First-principles data

magnesium tin nitride (MgSnN2) (space group P-4m2, tetragonal), temperature: 300 | Boltzmann equation in PET-MAD, on a structure that the potential relaxed and DFT didn't | directionally averaged lattice contribution to the thermal conductivity at 300 K (MLFF + BTE) 79.76 W/m-K | κ_L along the highest-κ_L direction (BTE, MLIP, 300 K) 91.88 W/m-K | lattice thermal conductivity along the least conductive direction at 300 K (BTE, machine-learned potential) 55.53 W/m-K | max-to-min anisotropy ratio of the phonon thermal conductivity at 300 K from BTE calculations with a machine-learned force field 1.65 | isotropic average of κ_l at 300 K in the absence of isotopic disorder (MLFF-based Boltzmann transport calculation) 98.85 W/m-K | mean relative phonon linewidth at 300 K (BTE, machine-learning potential) 0.31 %
AlRhSe3 (space group Pnma, orthorhombic), temperature: 300 | Boltzmann equation in PET-MAD, on a structure that the potential relaxed and DFT didn't | directionally averaged lattice contribution to the thermal conductivity at 300 K (MLFF + BTE) 10.81 W/m-K | κ_L along the highest-κ_L direction (BTE, MLIP, 300 K) 22.65 W/m-K | lattice thermal conductivity along the least conductive direction at 300 K (BTE, machine-learned potential) 4.80 W/m-K | max-to-min anisotropy ratio of the phonon thermal conductivity at 300 K from BTE calculations with a machine-learned force field 4.72 | isotropic average of κ_l at 300 K in the absence of isotopic disorder (MLFF-based Boltzmann transport calculation) 11.35 W/m-K | mean relative phonon linewidth at 300 K (BTE, machine-learning potential) 0.50 %
monoclinic lanthanum orthovanadate, temperature: 300 | Boltzmann equation in PET-MAD, on a structure that the potential relaxed and DFT didn't | directionally averaged lattice contribution to the thermal conductivity at 300 K (MLFF + BTE) 2.05 W/m-K | κ_L along the highest-κ_L direction (BTE, MLIP, 300 K) 2.34 W/m-K | lattice thermal conductivity along the least conductive direction at 300 K (BTE, machine-learned potential) 1.84 W/m-K | max-to-min anisotropy ratio of the phonon thermal conductivity at 300 K from BTE calculations with a machine-learned force field 1.27 | isotropic average of κ_l at 300 K in the absence of isotopic disorder (MLFF-based Boltzmann transport calculation) 2.05 W/m-K | mean relative phonon linewidth at 300 K (BTE, machine-learning potential) 3.23 %
Pd2SnO6 (space group Pnnm, orthorhombic), temperature: 300 | Boltzmann equation in PET-MAD, on a structure that the potential relaxed and DFT didn't | directionally averaged lattice contribution to the thermal conductivity at 300 K (MLFF + BTE) 15.00 W/m-K | κ_L along the highest-κ_L direction (BTE, MLIP, 300 K) 16.00 W/m-K | lattice thermal conductivity along the least conductive direction at 300 K (BTE, machine-learned potential) 13.84 W/m-K | max-to-min anisotropy ratio of the phonon thermal conductivity at 300 K from BTE calculations with a machine-learned force field 1.16 | isotropic average of κ_l at 300 K in the absence of isotopic disorder (MLFF-based Boltzmann transport calculation) 15.30 W/m-K | mean relative phonon linewidth at 300 K (BTE, machine-learning potential) 0.94 %
NaGa2SnP3 (space group P6_3mc, hexagonal), temperature: 300 | Boltzmann equation in PET-MAD, on a structure that the potential relaxed and DFT didn't | directionally averaged lattice contribution to the thermal conductivity at 300 K (MLFF + BTE) 7.21 W/m-K | κ_L along the highest-κ_L direction (BTE, MLIP, 300 K) 10.07 W/m-K | lattice thermal conductivity along the least conductive direction at 300 K (BTE, machine-learned potential) 1.49 W/m-K | max-to-min anisotropy ratio of the phonon thermal conductivity at 300 K from BTE calculations with a machine-learned force field 6.73 | isotropic average of κ_l at 300 K in the absence of isotopic disorder (MLFF-based Boltzmann transport calculation) 7.62 W/m-K | mean relative phonon linewidth at 300 K (BTE, machine-learning potential) 1.21 %
Sr5Cu6O14 (space group P-1), temperature: 300 | Boltzmann equation in PET-MAD, on a structure that the potential relaxed and DFT didn't | directionally averaged lattice contribution to the thermal conductivity at 300 K (MLFF + BTE) 2.22 W/m-K | κ_L along the highest-κ_L direction (BTE, MLIP, 300 K) 2.85 W/m-K | lattice thermal conductivity along the least conductive direction at 300 K (BTE, machine-learned potential) 1.37 W/m-K | max-to-min anisotropy ratio of the phonon thermal conductivity at 300 K from BTE calculations with a machine-learned force field 2.07 | isotropic average of κ_l at 300 K in the absence of isotopic disorder (MLFF-based Boltzmann transport calculation) 2.23 W/m-K | mean relative phonon linewidth at 300 K (BTE, machine-learning potential) 2.35 %
Sn11GeSe24 (space group P-3m1, trigonal), temperature: 300 | Boltzmann equation in PET-MAD, on a structure that the potential relaxed and DFT didn't | directionally averaged lattice contribution to the thermal conductivity at 300 K (MLFF + BTE) 2.88 W/m-K | isotropic average of κ_l at 300 K in the absence of isotopic disorder (MLFF-based Boltzmann transport calculation) 3.00 W/m-K | mean relative phonon linewidth at 300 K (BTE, machine-learning potential) 1.90 % | 4-phonon scattering normalised by total scattering for heat-transporting modes at 300 K (phonon Boltzmann equation, MLFF) 6.0 % | MLIP-BTE mean free path Λ_50 at 50% thermal conductivity accumulation at 300 K 77.9 nm
Mg2BN2Br (space group R-3m), temperature: 300 | Boltzmann equation in PET-MAD, on a structure that the potential relaxed and DFT didn't | directionally averaged lattice contribution to the thermal conductivity at 300 K (MLFF + BTE) 8.75 W/m-K | κ_L along the highest-κ_L direction (BTE, MLIP, 300 K) 10.27 W/m-K | lattice thermal conductivity along the least conductive direction at 300 K (BTE, machine-learned potential) 5.72 W/m-K | max-to-min anisotropy ratio of the phonon thermal conductivity at 300 K from BTE calculations with a machine-learned force field 1.80 | isotropic average of κ_l at 300 K in the absence of isotopic disorder (MLFF-based Boltzmann transport calculation) 9.10 W/m-K | mean relative phonon linewidth at 300 K (BTE, machine-learning potential) 1.65 %
zinc rhodate (ZnRh2O4) (space group Fd-3m, cubic), temperature: 300 | Boltzmann equation in PET-MAD, on a structure that the potential relaxed and DFT didn't | directionally averaged lattice contribution to the thermal conductivity at 300 K (MLFF + BTE) 45.32 W/m-K | κ_L along the highest-κ_L direction (BTE, MLIP, 300 K) 45.32 W/m-K | lattice thermal conductivity along the least conductive direction at 300 K (BTE, machine-learned potential) 45.32 W/m-K | max-to-min anisotropy ratio of the phonon thermal conductivity at 300 K from BTE calculations with a machine-learned force field 1.00 | isotropic average of κ_l at 300 K in the absence of isotopic disorder (MLFF-based Boltzmann transport calculation) 47.30 W/m-K | mean relative phonon linewidth at 300 K (BTE, machine-learning potential) 0.35 %
Pb3Sn2O10 (space group C2/m, monoclinic), temperature: 300 | Boltzmann equation in PET-MAD, on a structure that the potential relaxed and DFT didn't | directionally averaged lattice contribution to the thermal conductivity at 300 K (MLFF + BTE) 11.13 W/m-K | κ_L along the highest-κ_L direction (BTE, MLIP, 300 K) 18.09 W/m-K | lattice thermal conductivity along the least conductive direction at 300 K (BTE, machine-learned potential) 6.79 W/m-K | max-to-min anisotropy ratio of the phonon thermal conductivity at 300 K from BTE calculations with a machine-learned force field 2.66 | isotropic average of κ_l at 300 K in the absence of isotopic disorder (MLFF-based Boltzmann transport calculation) 11.25 W/m-K | mean relative phonon linewidth at 300 K (BTE, machine-learning potential) 1.25 %
Cu2CdTiS4 (space group P-42m), temperature: 300 | Boltzmann equation in PET-MAD, on a structure that the potential relaxed and DFT didn't | directionally averaged lattice contribution to the thermal conductivity at 300 K (MLFF + BTE) 1.99 W/m-K | κ_L along the highest-κ_L direction (BTE, MLIP, 300 K) 2.44 W/m-K | lattice thermal conductivity along the least conductive direction at 300 K (BTE, machine-learned potential) 1.11 W/m-K | max-to-min anisotropy ratio of the phonon thermal conductivity at 300 K from BTE calculations with a machine-learned force field 2.20 | isotropic average of κ_l at 300 K in the absence of isotopic disorder (MLFF-based Boltzmann transport calculation) 2.01 W/m-K | mean relative phonon linewidth at 300 K (BTE, machine-learning potential) 3.02 %
Pb3BiNiNb3O13 (space group Pc), temperature: 300 | Boltzmann equation in PET-OMat, on a structure that the potential relaxed and DFT didn't | directionally averaged lattice contribution to the thermal conductivity at 300 K (MLFF + BTE) 0.99 W/m-K | κ_L along the highest-κ_L direction (BTE, MLIP, 300 K) 1.10 W/m-K | lattice thermal conductivity along the least conductive direction at 300 K (BTE, machine-learned potential) 0.90 W/m-K | max-to-min anisotropy ratio of the phonon thermal conductivity at 300 K from BTE calculations with a machine-learned force field 1.23 | isotropic average of κ_l at 300 K in the absence of isotopic disorder (MLFF-based Boltzmann transport calculation) 0.99 W/m-K | mean relative phonon linewidth at 300 K (BTE, machine-learning potential) 4.93 %
Tb4Ga2O9 (space group P2_1/c, monoclinic), temperature: 300 | Boltzmann equation in PET-OMat, on a structure that the potential relaxed and DFT didn't | directionally averaged lattice contribution to the thermal conductivity at 300 K (MLFF + BTE) 1.90 W/m-K | κ_L along the highest-κ_L direction (BTE, MLIP, 300 K) 2.19 W/m-K | lattice thermal conductivity along the least conductive direction at 300 K (BTE, machine-learned potential) 1.54 W/m-K | max-to-min anisotropy ratio of the phonon thermal conductivity at 300 K from BTE calculations with a machine-learned force field 1.42 | isotropic average of κ_l at 300 K in the absence of isotopic disorder (MLFF-based Boltzmann transport calculation) 1.90 W/m-K | mean relative phonon linewidth at 300 K (BTE, machine-learning potential) 3.70 %
Mg2ZnO3 (space group Immm, orthorhombic), temperature: 300 | Boltzmann equation in PET-MAD, on a structure that the potential relaxed and DFT didn't | directionally averaged lattice contribution to the thermal conductivity at 300 K (MLFF + BTE) 14.65 W/m-K | κ_L along the highest-κ_L direction (BTE, MLIP, 300 K) 15.80 W/m-K | lattice thermal conductivity along the least conductive direction at 300 K (BTE, machine-learned potential) 13.81 W/m-K | max-to-min anisotropy ratio of the phonon thermal conductivity at 300 K from BTE calculations with a machine-learned force field 1.14 | isotropic average of κ_l at 300 K in the absence of isotopic disorder (MLFF-based Boltzmann transport calculation) 14.99 W/m-K | mean relative phonon linewidth at 300 K (BTE, machine-learning potential) 2.11 %
zinc orthogermanate (Zn2GeO4) (space group R-3, rhombohedral), temperature: 300 | Boltzmann equation in PET-MAD, on a structure that the potential relaxed and DFT didn't | directionally averaged lattice contribution to the thermal conductivity at 300 K (MLFF + BTE) 4.90 W/m-K | κ_L along the highest-κ_L direction (BTE, MLIP, 300 K) 6.97 W/m-K | lattice thermal conductivity along the least conductive direction at 300 K (BTE, machine-learned potential) 3.87 W/m-K | max-to-min anisotropy ratio of the phonon thermal conductivity at 300 K from BTE calculations with a machine-learned force field 1.80 | isotropic average of κ_l at 300 K in the absence of isotopic disorder (MLFF-based Boltzmann transport calculation) 4.95 W/m-K | mean relative phonon linewidth at 300 K (BTE, machine-learning potential) 1.67 %
MgW6O12 (space group R-3, rhombohedral), temperature: 300, grain: 50 | Boltzmann equation in PET-MAD, on a structure that the potential relaxed and DFT didn't | directionally averaged lattice contribution to the thermal conductivity at 300 K (MLFF + BTE) 14.50 W/m-K | κ_L along the highest-κ_L direction (BTE, MLIP, 300 K) 14.92 W/m-K | lattice thermal conductivity along the least conductive direction at 300 K (BTE, machine-learned potential) 13.66 W/m-K | max-to-min anisotropy ratio of the phonon thermal conductivity at 300 K from BTE calculations with a machine-learned force field 1.09 | isotropic average of κ_l at 300 K in the absence of isotopic disorder (MLFF-based Boltzmann transport calculation) 14.60 W/m-K | mean relative phonon linewidth at 300 K (BTE, machine-learning potential) 1.15 %